Computed values

| Compound | Symmetry | System | Theory | Remark | Energy of formation [eV] |
|---|---|---|---|---|---|
| zinc-blende CdTe | - | neutral V_Te defect, Cd-rich case, periodic cell with 32 atoms | PW91 | doubtful: it includes the strain energy of another functional's geometry | 0.81 |
| trigonal As2 Ga1 In2 Sb1 | P3m1, trigonal | neutral As_Ga defect, 24-atom cell, chemical potentials of the pure elements | MACE-MPA-0 (machine-learned potential) | - | 1.25 |
| CoNiSi4 | P4/mmm | neutral Si-on-Co antisite, 24-atom cell, from the pure elements | PET-OMat-S (machine-learned potential) | - | 3.82 |
| cubic ordered Cs₀.₂₅K₀.₇₅Cl | Pm3̄m, cubic | neutral V_Cl defect (next to 6 K), 32-atom cell, chemical potentials of the pure elements | PBE+D3 | - | 4.86 |
| Ti₂InN MAX phase | - | neutral In_Ti defect, 32-atom cell, chemical potentials of the pure elements | LDA | - | 4.07 |
| GaAl2PAs2 | P3m1 | neutral As-on-Al antisite (next to 3 As and 1 P), 24-atom cell, from the pure elements | PET-OMat-S (machine-learned potential) | - | 2.26 |
| CdCl2-type CdBr2 | R-3m | neutral Cd vacancy, 36-atom cell, Br-rich | MACE-MPA-0+D3(BJ) (machine-learned potential) | - | -0.43 |
| trigonal Al2 C1 Hf4 N1 | P3̄m1, trigonal | neutral Alᵢ defect, 32-atom cell, chemical potentials of the pure elements | PBEsol | - | 0.41 |
| cubic perovskite CsCaF₃ | - | neutral Ca_Cs defect, 35-atom cell, chemical potentials of the pure elements | MACE-MPA-0 (machine-learned potential) | - | -0.77 |
| YB6 | Pm-3m | neutral Y interstitial, 28-atom cell, Y-rich | r2SCAN | doubtful | 5.02 |
| trigonal C2 Ge1 Pb1 | P3m1, trigonal | neutral C_Ge defect (site 2 of 2), 32-atom cell, chemical potentials of the pure elements | PBEsol | - | 3.35 |
| orthorhombic Al1 Ga2 N3 | Cmc2₁, orthorhombic | neutral V_N defect (site 3 of 3), 24-atom cell, chemical potentials of the pure elements | PBE+D3(BJ) | doubtful: it includes the strain energy of another functional's geometry | 4.04 |